Simulation summary

| Formula | Space group | System | Method | Calculated band gap [eV] |
|---|---|---|---|---|
| IrAsTe | Pmn2₁ | - | WC | 0.0 |
| Te₄O₉ | R-3 | - | HSE06+D3(BJ) | 3.6 |
| Cs3RbLi2P2 | Pm | +3% uniaxial strain along [100], other dimensions held | TASK | 2.7 |
| Rb₂LiIrI₄Br₂ | C2/m | - | GW (G₀W₀@PBE) | 2.9 |
| Zn₄SSe₃ | P-4m2 | - | DFT (PBEsol) | 1.4 |
| ZrNiCuSi₂ | I-4m2 | - | DFT-LDA | 0.0 |
| Pd₂Ge | P4/nmm | - | DFT-LDA | 0.0 |
| Rb4Au4SeS3 | Imm2 | - | hybrid DFT (HSE06) | 2.9 |